DFT results

aqueous Si(OSiH3)3-CH3, before any attack on the bond shown by the dash; B3LYP-D4/C-PCM; interatomic distance r(Si-C) for the bond to the departing group: 1.834 Å
wurtzite Ga0.75Sc0.25N with La on 8.33% of the cation sites, stress-free, one quasi-random Ga32Sc12La4N48 cell, single domain; GGA-PBEsol (remark: the same calculation in r2SCAN+rVV10 missed its lab check); piezoelectric charge coefficient (d33): 15.0 pm/V; piezoelectric charge coefficient (d31): -5.8 pm/V; piezoelectric charge coefficient (d15): -6.0 pm/V; effective piezoelectric coefficient d33,f of a clamped film along c: 8.98 pm/V